formula & method & remark & thermochemical threshold energy at 0 K [eV] \\
\hline
dissociative attachment process e + GeOBr → Br + GeO⁻ in the gas phase & CCSD(T)//ωB97X-D3(BJ) & not checked against measurements & 0.54 \\
gas-phase dissociative ionization e⁻ + Mo(NtBu)H → MoH⁺ + NtBu + 2 e⁻ & B2GP-PLYP-D3(BJ)//ωB97X-D3(BJ) & not checked against measurements & 11.88 \\
reaction GeCl$_2$(OH$_2$)(g) + e⁻ → GeCl$_2$⁺(g) + H$_2$O(g) + 2e⁻ & B2GP-PLYP-D3(BJ)//ωB97X-D3(BJ) & not checked against measurements & 10.60 \\
gas-phase ion-pair process e⁻ + Ni(PF$_3$)$_4$ → Ni(PF$_3$)$_3$⁺ + PF$_3$⁻ + e⁻ & ωB97M-V//ωB97X-D3(BJ) & not checked against measurements; the double hybrid and the other functionals disagree & 9.58 \\